Simulation summary

compound	system	theory	remark	transition-state destabilization relative to the clean surface, both energies referenced to the gas (positive = less stable) [eV]
loss of one Cl atom from adsorbed MoCl5 to the Mo(321) surface, leaving MoCl4* and Cl*, at a silicon precoverage of 5.4 atoms per nm²	surface cell area 1.11 nm²	RPBE//rev-vdW-DF2	the clean surface was searched harder than the layer; the clean surface's value is doubtful	2.45
surface reaction CH3OH* → CH3* + OH* on the (0001) facet of Ru precovered with 0.6 p-cymene nm⁻²	1.59 nm² cell, cymene: p-cymene	rev-vdW-DF2	this method missed its lab check on clean surfaces' barriers; the clean surface's cell may differ in width	0.22
reaction chd* → cyclo[CH2CHCHCHCHCH]* + H* on Rh(111) precovered with 1.9 (EtCp) per nm²	1.57 nm² cell, chd: 1,3-cyclohexadiene	rev-vdW-DF2	this method missed its lab check on clean surfaces' barriers; the clean surface's cell may differ in width; the clean surface's value is doubtful	0.40
reaction AlH3(N(CH3)3)* → AlH2(N(CH3)3)* + H* on Al-terminated Al3Ta(110) precovered with 7.2 Cl per nm²	surface cell area 1.4 nm²	rev-vdW-DF2	this method missed its lab check on clean surfaces' barriers; the layer has a lower arrangement that the search missed; the surface itself rearranges; may include a further rebuilding of the surface; the clean surface's value is doubtful	-0.03
step CH3OH* → CH2OH* + H* on hfac-precovered Ir(111) (1.9 hfac/nm²)	1.61 nm² cell, hfac: hexafluoroacetylacetonate	r2SCAN+rVV10//rev-vdW-DF2	the same calculation in rev-vdW-DF2 missed its lab check on clean surfaces' barriers; the clean surface's cell may differ in width	-0.09
the reaction WOF4* → WOF3* + F* on Si-terminated tetragonal WSi2(112) precovered with 18.5 W per nm²	1.24 nm² cell	optB88-vdW//rev-vdW-DF2	the same calculation in rev-vdW-DF2 missed its lab check on clean surfaces' barriers; the layer is metastable; only an estimate, as no saddle converged; it binds differently on the clean surface; the clean surface's value is doubtful	-4.85
reaction Ni(CH2CHCH2)(Cp)* → Ni(Cp)* + CH2CHCH2* on Al/Ni-terminated NiAl(110) precovered with 22.4 Ni per nm²	surface cell area 0.94 nm²	r2SCAN+rVV10//rev-vdW-DF2	the same calculation in rev-vdW-DF2 missed its lab check on clean surfaces' barriers; the surface itself rearranges; may include the slab's own magnetism; the layer rearranges into a higher form than its reference, and a lower one may exist; only an estimate, as no saddle converged; it binds differently on the clean surface; the clean surface's value is doubtful	-3.67
reaction Si2Cl6* → 2 SiCl3* on Si-terminated IrSi(011) (axes b < a < c) precovered with 5.1 F per nm²	surface cell area 1.57 nm²	rev-vdW-DF2	this method missed its lab check on clean surfaces' barriers; only an estimate, as no saddle converged; the clean surface's value is doubtful	1.72